DFT results

hybrid DFT (HSE06) predicts that Ga on the B site in BaSrPt$_8$B$_2$ in P6/mmm (substituted fraction x = 1/6) has a density of states within about 0.4 eV of the Fermi energy of 0.356 states/eV per atom.
DFT (r2SCAN) predicts that Pt on the Ni site in ScTiIrNi in F$\bar{4}$3m (substituted fraction x = 1/8) has a density of states within about 0.4 eV of the Fermi energy of 0.832 states/eV per atom.
HSE12s+SOC gives Rh substituting for Mo in MoIr3 in P63/mmc (1 in 6) a density of states within about 0.4 eV of the Fermi energy of 0.578 states/eV per atom.
DFT (PBEsol) gives As on the Sn site in a sheet of TiNiSnS$_3$ (substituted fraction x = 1/6) a density of states within about 0.4 eV of the Fermi energy of 0.427 states/eV per atom.
DFT (PBEsol) gives In$_5$AlN$_5$As in P1 a density of states within about 0.4 eV of the Fermi energy of 0.073 states/eV per atom.
SOGGA predicts that a neutral Mg-site vacancy (site 1 of 2) in Mg$_3$Hf$_2$TaN$_6$ in C2/m (simulation box of 36 atoms) has a density of states within about 0.4 eV of the Fermi energy of 0.100 states/eV per atom.
optB88-vdW predicts that a neutral Zr-site vacancy in HfZrBi in I4mm (simulation box of 27 atoms) has a density of states within about 0.4 eV of the Fermi energy of 0.724 states/eV per atom.
DFT (PBEsol) predicts that a neutral Mo-site vacancy in Zr$_2$MoCu in Fm$\bar{3}$m (simulation box of 32 atoms) has a density of states within about 0.4 eV of the Fermi energy of 0.770 states/eV per atom.
DFT (PBEsol) gives a neutral Al antisite on the Co site (site 1 of 2) in Ru$_2$Co$_3$NiAl$_6$ in Pmmm (simulation box of 24 atoms) a density of states within about 0.4 eV of the Fermi energy of 0.430 states/eV per atom, a spin polarization near E$_F$ of -0.06 %, a net μ$_{spin}$ per cell of 0.267 μB and a maximum local spin moment of 0.132 μB.
optB88-vdW gives rock-salt GaP in Fm-3m a density of states within about 0.4 eV of the Fermi energy of 0.500 states/eV per atom.
DFT (PBEsol) predicts that a neutral Ag vacancy in Au3Ag2 in P4/m (30-atom cell) has a density of states within about 0.4 eV of the Fermi energy of 0.255 states/eV per atom.
v2-sregTM predicts that a neutral As-site vacancy in Ti$_5$As$_3$ in P6$_3$/mcm (simulation box of 32 atoms) has a density of states within about 0.4 eV of the Fermi energy of 0.871 states/eV per atom.